Simulation summary

formula  space group  case  functional  remark  result
initially bare Ru(0001), then modified (added Cl: 5.3 per nm²)  -  recoil ejection of Cl from the surface, kick along the outward normal to the Cl atom, which has 3 Cl-Ru bonds to the surface and is outermost, 0.76 nm² cell at 0 K, one trajectory after a recoil of 4.096 eV  r2SCAN molecular dynamics  -  PE gain (t = 12.92 fs) 0.77 eV; PE gain (t = 24.19 fs) 1.63 eV; PE gain (t = 40.5 fs) 2.47 eV; PE gain (t = 57.36 fs) 2.97 eV; PE gain (t = 82.33 fs) 3.32 eV
antipolar o-ZrO2 (Pbca) with 6.25% of cation sites occupied by Gd and 6.25% by Nb  -  0 GPa, Zr28Gd2Nb2O64 quasirandom supercell, single configuration  r2SCAN+rVV10  -  effective CN of Gd 6.9; mean bond length of gadolinium atoms 2.295 angstrom; effective CN of Zr 6.8; mean bond length of zirconium atoms 2.150 angstrom; effective CN of Nb 6.7; mean bond length of niobium atoms 2.054 angstrom
monoclinic ZrO2  P21/c  C on O's site next to Ti on Zr's site, charge +2, at a 3-fold site of O, C1 symmetry, local vibrational mode: the only one  r2SCAN  -  fraction of the mode's kinetic energy localized on the defect's C atom 0.67; mode kinetic energy fraction on O at 1.46 Å from the defect's C 0.18; mode kinetic energy fraction on O at 1.49 Å from the defect's C 0.09; fraction of the mode's kinetic energy on a Ti atom 1.98 Å from the defect's C atom 0.02
wurtzite ZnO  P63mc  Ti migration by the vacancy mechanism, path: the lowest for long-range travel within one plane, on Zn's site, paired with a vacancy of Zn, charge 0  HSE06  a rival form or path lies close; not checked against measurements  lowest eigenvalue of the saddle-point elastic dipole tensor relative to the orientation-averaged ground state (positive for lattice expansion) -14.1 eV; intermediate principal value of the saddle-point elastic dipole tensor relative to the orientation-averaged ground state (positive = expansive) -4.3 eV; maximum eigenvalue of the elastic dipole difference P_saddle − ⟨Pgs⟩, with ⟨ ⟩ the average over orientations (positive = expansive) -3.0 eV
solid C14H36N8Si (SMILES CN(C)C(=N[Si](N=C(N(C)C)N(C)C)(N(C)C)N(C)C)N(C)C)  -  molecular crystal, space group P21/c, 4 formula units per primitive cell, hypothetical packing copied from the Ge analogue  rev-vdW-DF2  this method missed its lab check on differences between like compounds; this functional's sublimation energies depend on the pseudopotentials  energy of sublimation in the static-lattice approximation 134.3 kJ mol⁻¹; enthalpy of sublimation at 298 K, estimated as the static sublimation energy minus 2RT 129.3 kJ mol⁻¹; negative of the intermolecular contribution to the lattice energy (−U_inter) 144.0 kJ mol⁻¹; energy change on relaxing an isolated molecule from its crystal geometry -9.7 kJ mol⁻¹
hydrolysis of the Si–N bond in the SiBN cluster model Si(NH2)3-NHBH2 by H2O in aqueous solution  -  microsolvated by 3 additional waters, in pure water, associative channel  r2SCAN-D4/SMD//B3LYP-D4  this method missed its lab check; probably overstates the barrier, as another protonated group would leave first; ωB97M-V's Si-N barriers are far below those from measured etch rates  activation free energy at 25 °C (largest rise from the reactants or any earlier minimum, on or off the pathway) 97.1 kJ mol⁻¹; log10 of the Eyring rate constant per bond (s⁻¹) in pure water at 25 °C -4.2
Al(C2H5)(CH3)* dissociation to Al(CH3)* + C2H5* on Al3Ti(110)-Al  -  -  optB88-vdW//rev-vdW-DF2  the same calculation in rev-vdW-DF2 missed its lab check; no saddle, as the path falls straight to the products  top of the proposed energy profile, referenced to the adsorbed reactant 0.05 eV
gas-phase abstraction Ru(chd)(CO)3 + CH3 → Ru(cyclo[CH2CHCHCHCHCH])(CO)3 + CH4  -  chd: 1,3-cyclohexadiene  transition-state theory with Eckart tunneling on ωB97M-V//ωB97X-D3(BJ)  not checked against measurements  log10 of the bimolecular rate constant in cm³/(molecule·s) at 100 °C (high-pressure limit) -17.2; log10 of the bimolecular rate constant in cm³/(molecule·s) at 200 °C (high-pressure limit) -16.4; log10 of the bimolecular rate constant in cm³/(molecule·s) at 300 °C (high-pressure limit) -15.8; log10 of the bimolecular rate constant in cm³/(molecule·s) at 400 °C (high-pressure limit) -15.4
amorphous In-Zn oxide (In:Zn = 1:2)  -  O atom (bonded to 2 In and 2 Zn at 1.99 to 2.23 Å) (the lower in coupling of 2 such), defect-free, quenched sample 1  r2SCAN  such values missed their lab check; a learned potential made the glass  ¹⁷O NMR quadrupolar coupling parameter C_Q -1.95 MHz; electric-field-gradient (EFG) asymmetry η 0.50
CH3N* dissociation to CH3* + N* at the (111) surface of nickel  -  -  rev-vdW-DF2  not checked against measurements  reaction energy at infinite separation of the adsorbed species 0.43 eV
InGaZnO4 (amorphous)  -  O atom (bonded to 3 In and 1 Ga; 3.55 Å from the defect) at an O vacancy holding one H (charge +1; as H on metal; the missing O was bonded to 3 In and 1 Ga; nearest metals Ga at 1.9 Å, In at 2.2 Å, In at 2.4 Å, In at 2.6 Å and Ga at 3.6 Å)  r2SCAN  such values missed their lab check; a learned potential made the glass  ¹⁷O NMR quadrupolar coupling parameter C_Q -2.05 MHz; electric-field-gradient (EFG) asymmetry η 0.84
formation of Ti(SiBrCl2)Br3 from TiBr4 and SiCl2 via gas-phase insertion  -  -  PBE0-D3(BJ)//ωB97X-D3(BJ)  the same calculation in ωB97M-V missed its lab check on transition metals' reaction enthalpies  enthalpy change of the reaction at 298 K -88.6 kJ mol⁻¹
cleavage of the Y–O bond by H2O2 (O–O bond retained) in water for the Y(OH)F(H2O)-OY(OH)2(H2O) cluster model of Y2O3  -  explicit solvation by 3 extra H2O, etchant conc. 1 M, alternate mechanism to the lowest found, via initial addition of the new ligand to the metal  LC-ωPBE-D3(BJ)/SMD//B3LYP-D4  this method missed its lab check; the metal has fewer neighbors than in many solids, so may react far more easily than its film; the metal may hold too few waters; ωB97M-V's barriers on metals are below measured ones; forms with a further bridge, which can be much lower, were left out  Gibbs free energy of activation ΔG‡ at 25 °C for the greatest climb from the reactants or any previously reached minimum 43.0 kJ mol⁻¹
gas-phase ion-pair formation e⁻ + FeCpEt(CO) → FeCp(CO)⁺ + C2H5⁻ + e⁻  -  -  r2SCAN-D4//ωB97X-D3(BJ)  not checked against measurements; a ground state's spin is unsure  thermochemical threshold at 0 K 9.79 eV
wurtzite GaN co-doped with Li (2.08% of cation sites) and Hf (4.17% of cation sites)  -  0 GPa, Ga45Hf2LiN48 quasirandom supercell, single configuration  HSE06  this method missed its lab check  calculated band gap (counting any defect levels) 2.78 eV
pristine NiAl (110) facet  -  surface Al atom (bonded to 6 Ni and 4 Al, and to Cl of the adsorbate; 0.1 Å above the adsorbate-free surface's top heavy atom) beside intact adsorbed MoOCl4, θ = 1.08 nm⁻²  r2SCAN+rVV10  may be in another magnetic state; at best metastable, as a reacted form is lower  shortest Al–Ni bond length 2.50 angstrom; distance from Al to its farthest bonded Ni neighbor 2.61 angstrom; length of the shortest aluminum–aluminum bond 2.88 angstrom; largest bonded Al–Al distance 3.02 angstrom; interatomic distance of the Al-Cl bond (substrate to adsorbate) 2.31 angstrom
free-standing Hf0.5Zr0.5O2 slab (parent phase: polar orthorhombic Pca21, orientation: (111), cation layers: 5)  -  polar axis c, Hf and Zr in alternate planes, in-plane lattice relaxed, with areas as cut, with 1 × (OH⁻ added on the positive face and H⁺ added on the negative face) per 45 Å² cell  one-shot HSE06 on r2SCAN+rVV10 orbitals and geometries  not checked against measurements; sensitive to the arrangement of H; the k-mesh can miss a band edge  electron affinity from the bulk CBM at the positive polar surface 1.55 eV; electron affinity from the bulk CBM at the negative polar surface 1.44 eV
solid In(C7H14NOS)3 (C7H14NOS has SMILES CC(C)N(C(=O)[S-])C(C)C)  -  molecular crystal in the P-1 structure, primitive cell of 2 formula units  r2SCAN+rVV10//rev-vdW-DF2  the same calculation in rev-vdW-DF2 missed its lab check on differences between like compounds; melting and decomposition are ignored; a very soft mode may overstate the entropy and pressure  vapour pressure at 25 °C expressed as log₁₀(p/Pa) -11.7; vapour pressure at 200 °C expressed as log₁₀(p/Pa) 0.5; vapour pressure at 250 °C expressed as log₁₀(p/Pa) 2.5; vapour pressure at 300 °C expressed as log₁₀(p/Pa) 4.1; sublimation temperature T_sub at a vapour pressure of 1 mmHg 513 K
oxygen vacancy near the interface between nitrided SiO2 and the polar faces of 4H-SiC  -  in amorphous SiO2, 3.0 Å from interface 1 (nitrided SiO2 on Si-face 4H-SiC(0001)), site bonded to 2 Si  TASK  one site in one model; a lower state of another sort isn't counted; the same calculation in HSE06 missed its lab check  effective correlation energy U (negative for negative-U behavior), charge state +1 -0.90 eV
gas-phase dissociation c-C4H2F4⁻ → C4H2F3 (SMILES F[C]1C=CC1(F)F) + F⁻  -  parent molecule: 3,3,4,4-tetrafluorocyclobutene  ωB97M-V//ωB97X-D3(BJ)  not checked against measurements  dissociation energy (T = 0 K) 1.62 eV
non-crystalline In-Zn oxide of metal composition In:Zn = 1:3  -  In atom (neighbours O at 2.08, 2.08, 2.09 and 2.09 Å; nearest metal Zn at 3.08 Å; 4.33 Å from the defect) at an O vacancy (charge +1; the missing O was bonded to 1 In and 3 Zn; nearest metals In at 1.9 Å, Zn at 2.0 Å, Zn at 2.1 Å, Zn at 2.3 Å and Zn at 3.4 Å)  LAK on r2SCAN geometries  a learned potential made the glass; it may ionize in a larger cell; this form is never the stable one in HSE06  atomic s spin population ρs in the PAW sphere 0.003 electrons; p-projected spin density integrated over the atomic PAW sphere 0.001 electrons; spin-up minus spin-down d occupation in the atom's PAW sphere 0.000 electrons
corundum-type gallia  -  Sb dopant on a Ga site, q = +2, w/o free-carrier scattering, directional avg.  HSE06 (partly with r2SCAN force constants) + T-matrix and Boltzmann transport  the same calculation in r2SCAN missed its lab check on dopants that give free carriers; the defect's scattering is probably a little low  kL (300 K, defect conc. 1e17 cm⁻³) 14.7 W/mK; lattice thermal conductivity (LTC) with 1 × 10^18 defects/cm^3 at T = 300 K 14.7 W/mK; κph (T = 300 K, n_def = 1 × 10¹⁹ cm⁻³) 14.6 W/mK; lattice thermal conductivity at 300 K for a defect concentration of 1 × 10²⁰ cm⁻³ 13.8 W/mK; κL at 300 K with 1 × 10²¹ defects/cm³ 10.0 W/mK
one Ti atom on free-standing monolayer 1H-WSe2 with two Se vacancies, one in each face and as close as they can be  -  at the transition state for passing through  r2SCAN+rVV10  -  ΔE_def(sheet) 3.93 eV
magnesium aluminium oxide spinel  Fd-3m  Cr dopant on a Mg site  r2SCAN  -  number of unpaired spins in charge state +4 0.0; number of unpaired spins in charge state +3 1; number of unpaired spins in charge state +2 2; number of unpaired spins in charge state +1 3; number of unpaired spins in charge state 0 4; number of unpaired spins in charge state -1 5
Ta- and N-doped o-HfO2 (Pca2₁), Ta on 12.5% of cation sites and N on 6.25% of anion sites  -  zero pressure, single Hf28Ta4O60N4 SQS realization, uniform (no nucleation or domain walls) switching via Pbcm with through-plane O displacement past the cations  r2SCAN+rVV10  not checked against measurements  activation barrier for ferroelectric switching 150.8 meV per formula unit; ΔE(reversed − initial), same dopant site occupancy 4.1 meV per formula unit; ½ΔP on switching, c-axis component 67.8 μC/cm2
CdTe  F-43m  coherent twin boundary on (111), a rotation twin, with 10×10²⁰ free electrons per cm³  LDA on r2SCAN geometries  not checked against measurements  planar fault energy 14.6 mJ/m²
amorphous 5:1:3 indium-gallium-zinc oxide  -  O atom (bonded to 2 In and 2 Zn at 1.86 to 2.28 Å), quenched structure 1, no defects  HSE06 on r2SCAN geometries  such values missed their lab check; a learned potential made the glass  ¹⁷O NMR quadrupolar coupling parameter C_Q 3.64 MHz
the gas-phase reaction SiF2(CH3)2 → SiF2CH2 + CH4  -  -  r2SCAN+rVV10//PBE0-D3(BJ)  not checked against measurements  reaction enthalpy ΔrH at T = 298 K 286.1 kJ mol⁻¹
the gas-phase dissociation InF3(CO) → InF2(CO) + F  -  -  ωB97M-V//ωB97X-D3(BJ)  not checked against measurements  BDE(0 K) 4.60 eV
anatase TiO2 with 1 Mg for Ti and 2 F for O in 8 formula units  -  lowest arrangement found, stress-free, space group Cm, the ideal anatase cell's axes a ≤ b  LDA  not checked against measurements; includes local shifts around the defects  avg. Ti polar shift ∥ a 0.017 angstrom; mean polar off-centring of titanium along the b axis 0.000 angstrom; avg. Ti polar shift ∥ c 0.048 angstrom; point-charge polarization with formal ionic charges 8.3 μC/cm2
gas-phase dissociation Rh(SiH3)⁺ (rearranged) → Rh⁺ + SiH3  -  -  ωB97M-V//ωB97X-D3(BJ)  not checked against measurements; an atom's spin-orbit lowering may be too small  dissociation energy (T = 0 K) 2.83 eV
aqueous conversion of [Ga(C6H6O7)(H2O)4]⁺ (octahedral, singlet, ligand bound by 1 alcohol O and 1 carboxyl O, protonated at carboxyl O ×2) to [Ga(C6H7O7)(OH)(H2O)3]⁺ (octahedral, singlet, ligand bound by 1 alcohol OH and 1 carboxyl O, protonated at carboxyl O ×2 and coordinated alcohol O)  -  balanced by liquid water; ligand, in any protonation state: citrate  PBE0-D3(BJ)/SMD//B3LYP-D4 with no outer waters  not checked against measurements  standard ΔG at 25 °C 14.9 kJ mol⁻¹